Computed values

NiAl (space group Pm-3m, no. 221), in shear on (123) along [11-1], other stresses relaxed
functional: DFT-r2SCAN
distance between the Ni-Ni neighbours that the load stretches most (at 31.5% shear strain): 3.531 Å

theta-Al₂O₃, F substitutional on O (FO), charge 0, spin 1/2, on the O site with 3 Al at a mean 1.79 Å, about Cs symmetry, nucleus: Al with 6 O at 1.84 to 2.01 Å, 3.23 Å from the atom with the most spin, mean of 2 alike
functional: PBEsol on HSE06 geometries
remark: this charge is never the stable one; the isotropic part lacks core polarization
isotropic ²⁷Al hyperfine coupling a: 38.2 MHz
axial ²⁷Al hyperfine coupling b (A∥ = a + 2b): 1.30 MHz

V_O near the a-Al₂O₃/a-In₃GaZn₂O₈ interface, 4.2 Å into the amorphous Al2O3 from interface 1, at a site bonded to 3 Al
functional: DFT-HSE06
remark: one site in one model; one charge is only metastable; not converged with the cell's size; a lower structure may be missing; this method missed its lab check; includes rebonding
vertical level above valence band of amorphous In3GaZn2O8 (charge +1 to +2): 1.78 eV
relaxation energy after the vertical transition (charge +1 to +2): 2.21 eV
mass-weighted displacement ΔQ between the charge states (+2/+1): 12.8 amu^½ Å

otherwise H-saturated Si(111), reaction H2O(g) → OH* + H* (dissociative adsorption) at two neighbouring top atoms (bare Si and bare Si), 1.15 nm² cell
functional: r2SCAN+rVV10
remark: not checked against measurements
adsorption energy before reaction (negative if bound): -0.80 eV
reaction energy (from the separated reactants to the product): -2.92 eV

hydrogenated amorphous silicon carbonitride (SiCN:H) with 21% H (modelled as Si46N32C26H28), reaction Si-H + HF → Si-F + H2 of one molecule with one Si-H bond, at one 1.48 Å bond picked for a low product, with the attacked Si bonded to 1 H and 3 N, and the leaving H to 1 Si
functional: r2SCAN on r2SCAN+rVV10 geometries
remark: not checked against measurements; the glass is a bond-switching model; this glass's gap and easiest reactions may be those of defects
energy of the molecule beside the bond before it reacts (relative to the free gas and the empty glass): -0.33 eV

the reactant complex of the gas-phase abstraction Cu(iPr-amd) + CH3 → Cu(CH3CH(CH2)NC(CH3)NCH(CH3)CH3) + CH4, doublet; iPr-amd: N,N'-diisopropylacetamidinate
functional: PW6B95-D3(BJ)//ωB97X-D3(BJ)
remark: not checked against measurements
enthalpy at 298 K relative to the separated reactants: -162.7 kJ/mol

CaAu₂Ge₂ (space group I4/mmm, no. 139), r2SCAN structure
functional: r2SCAN+SOC + Boltzmann transport with a constant mean free path
remark: the same calculation in r2SCAN missed its lab check
ordinary weak-field Hall coefficient at 295 K (negative if electron-like) (field along a): 1.62 ×10⁻¹⁰ m³/C
ordinary weak-field Hall coefficient at 295 K (negative if electron-like) (field along c): -0.894 ×10⁻¹⁰ m³/C
ordinary weak-field Hall coefficient at 295 K (negative if electron-like) (averaged over directions): 0.784 ×10⁻¹⁰ m³/C

metal-ferroelectric-metal stack of (001)-oriented P4mm KNbO₃ and Al(001) electrodes at zero bias, 16 cation planes thick, ending in NbO2 below and KO above, fcc Al strained to fit the film, abrupt single-domain model, polarized toward the top interface, planes counted from the interface that the polarization points away from
functional: r2SCAN+rVV10
remark: not checked against measurements; an electrode reconstructed
mean cation Bader charge in cation plane 13: 2.82 e
mean cation Bader charge in cation plane 14: 0.83 e
mean cation Bader charge in cation plane 15: 2.81 e
mean cation Bader charge in cation plane 16: 0.78 e

gas-phase dissociative ionization e⁻ + ZrCp(NH2)2 → ZrCp(NH2)⁺ + NH2 + 2 e⁻
functional: PBE0-D3(BJ)//ωB97X-D3(BJ)
remark: not checked against measurements
thermochemical threshold energy at 0 K: 9.91 eV

the gas-phase dissociation AsO2(OH) → AsO(OH) + O
functional: PBE0-D3(BJ)//ωB97X-D3(BJ)
remark: not checked against measurements
bond dissociation energy at 0 K: 2.81 eV

gaseous Rh(CH2CHCHCH2)(CH3)
functional: ωB97X-D3(BJ)
dipole moment: 1.62 D

sublimation In2(CH2SiMe3)4(OiPr)2(s) → In2(CH2SiMe3)4(OiPr)2(g) (CH2SiMe3 has SMILES C[Si](C)(C)[CH2-]), molecular crystal, space group P-1, 2 formula units per primitive cell
functional: r2SCAN-D4//rev-vdW-DF2
remark: the same calculation in rev-vdW-DF2 missed its lab check on differences between like compounds
static sublimation energy (no vibrations): 141.3 kJ/mol
sublimation enthalpy at 298 K (estimated as the static energy minus 2RT): 136.3 kJ/mol
D4 dispersion part of the static sublimation energy: 106.6 kJ/mol

the gas-phase reaction GeH4 + H2O → GeH3(OH) + H2
functional: PBE0-D3(BJ)
magnitude of the transition state's imaginary frequency: 1365 cm-1
O-H distance in the transition state (breaking bond): 1.155 Å
Ge-H distance in the transition state (breaking bond): 1.922 Å
H-H distance in the transition state (forming bond): 1.088 Å
Ge-O distance in the transition state (forming bond): 2.023 Å

NH₂ on Si-terminated TaSi₂(10-12)
functional: RPBE//rev-vdW-DF2
remark: the same calculation in rev-vdW-DF2 missed its lab check
formation energy (against NH3(g) and H2(g)): -0.74 eV

amorphous HfO₂ with 6.7 OH/nm², reaction C4H10O3P* + H2 → BuPO3H2 + H* at a full inhibitor layer of butylphosphonic acid (bound by BuPO3H2 + OH* → PC4H10O3* + H2O; 3.3 per nm²), 1.19 nm² cell, gas at 10 Pa
functional: transition-state theory on HSE06-D3(BJ)//r2SCAN+rVV10
remark: r2SCAN+rVV10 missed its lab check on layers' densities and losses; one patch of a glass that a learned potential made
Arrhenius activation energy of the reaction from the adsorbed state (250 °C): 1.82 eV
log10 of the rate constant of the reaction from the adsorbed state in s⁻¹ (250 °C): -9.0
log10 of the reaction probability per collision (250 °C): -30.8

non-crystalline InGaZnO₄, Zn atom (bonded to 4 O at 1.86 to 2.12 Å), defect-free, quenched sample 1
functional: HSE06 on r2SCAN geometries
remark: such values missed their lab check; a learned potential made the glass
quadrupole coupling C_Q of ⁶⁷Zn: -27.5 MHz

amorphous SiO₂ with 4.1 OH/nm², Mo(CO)6 adsorbed on a full inhibitor layer of trimethoxy(propyl)silane (bound by Si(nPr)(OMe)3 + H* → SiC5H13O2* + CH4O; 2.8 per nm²), less one molecule per cell,, 1.45 nm² cell
functional: transition-state theory on rev-vdW-DF2//r2SCAN+rVV10
remark: not checked against measurements; one patch of a glass that a learned potential made; the slab has a lower form; with estimated vibrations
Arrhenius activation energy of molecular desorption (250 °C): 0.45 eV
log10 of the rate constant of molecular desorption in s⁻¹ (150 °C): 11.0
log10 of the rate constant of molecular desorption in s⁻¹ (250 °C): 12.1
log10 of the rate constant of molecular desorption in s⁻¹ (350 °C): 12.8

aqueous-phase W–O bond scission in the WO₃ cluster model WO₂(OH)-OWO₂OH by CH3COOH, 3 further explicit waters, etchant at 1 mol/L, an alternative to the lowest path found, a path on which the metal first binds the new group
functional: ωB97M-V/C-PCM//B3LYP-D4
remark: this method missed its lab check; the metal has fewer neighbors than in many solids, so may react far more easily than its film; the metal may hold too few waters; ωB97M-V's barriers on metals are below measured ones; forms with a further bridge, which can be much lower, were left out
Gibbs energy barrier at 25 °C (largest rise from the reactants or any minimum reached first): 65.2 kJ/mol

clean Si0.5Ge0.5(001)-2×1, band of the symmetric As-H stretch of AsH2 bonded to Si (one mode per cell) at the reacting site after the step AsH3(g) → AsH2* + H* (at the two atoms of one dimer (bare Si and bare Si)), 2.5 nm² cell
functional: DFT-PBEsol
remark: the product may have lower forms
harmonic wavenumber: 2047 cm-1

exchange of ligands between WOCl₄(g) and SiH₃N(CH₃)₂(g) producing WO(N(CH₃)₂)Cl₃(g) and SiH₃Cl(g)
functional: ωB97X-D3(BJ)
reaction entropy at 298 K and 1 bar: -2.0 J/(mol K)
zero-point contribution to the reaction enthalpy: -0.1 kJ/mol

polar orthorhombic (Pca21) ZrO2 with Si on 6.25% of the cation sites, with the dopants filling adjacent cation planes in turn, normal to the polar phase's c axis, stress-free, Zr30Si2O64 cell, single domain, axis 1 the long one and 3 along the polarization as counted from fluorite
functional: r2SCAN+rVV10
remark: not checked against measurements
elastic constant C44: 74 GPa
elastic constant C55: 53 GPa
elastic constant C66: 98 GPa

gas-phase dissociation MgMe → Mg + CH3
functional: CCSD(T)//ωB97X-D3(BJ)
remark: not checked against measurements
bond dissociation energy at 0 K: 1.02 eV

substitutional chlorine impurity (Cl_O) in amorphous In-Ga-Zn-O of composition In:Ga:Zn = 5:1:6, mean over sites, Fermi level at the conduction band minimum, against ½Cl2 and ½O2
functional: HISS
remark: a learned potential made the glass; not checked against measurements; some sites trap no further electrons
formation energy (charge +1): 1.75 eV

bare Cu(111), ordered monolayer of the sulfonic acid C12H26O3S (R-SO3H → RSO3* + ½ H2, R = dodecyl), 3.64 molecules per nm², 1 per cell
functional: rev-vdW-DF2
remark: this kind of calculation missed its lab check; such changes were mostly too negative
change in work function on coating: -0.35 eV